DFT results

1. N₂H₄/α-Al₂O₃(0001) (clean surface), non-dissociative adsorption, θ = 0.73 nm⁻²: r2SCAN+rVV10 surface distortion energy 0.28 eV, adsorbate distortion energy 0.13 eV, interaction energy (E_int) of the distorted fragments, adsorbate and surface -2.45 eV, E_ads,nl (nonlocal dispersion part of the adsorption energy) -0.18 eV, change in zero-point energy upon adsorption 0.10 eV, highest harmonic wavenumber of the adsorbate 3525 1/cm
2. single Mn atom on bicrystalline freestanding monolayer h-BN, 21.8° tilt boundary, 5-7 ring structure with N-N bonds, landing site for approach from below: r2SCAN+rVV10 (remark: this method missed its lab check) height above the mid-plane of the sheet -3.51 Å